DFT results

| formula | symmetry | system | functional | result |
|---|---|---|---|---|
| K3NaTeSO8 | P3m1 | - | PBEsol | ΔEf -1.68 eV per atom |
| ordered Si0.5Ge2.5N4 | I-4 | - | PBEsol | mean electronic dielectric constant ε∞ 5.597; static refractive index n(0) averaged over directions 2.366; extraordinary minus ordinary refractive index -0.003 |
| Cu3Zn | Pmmm | (110) slab, 4.2-Å-thick slab | PBEsol | surface formation energy 1.37 J/m2 |
| CO2 | - | film, in (0001) orientation,, t ≈ 8 Å, outermost O atoms replaced with S | HSE06@PBE | computed band-gap energy 3.85 eV |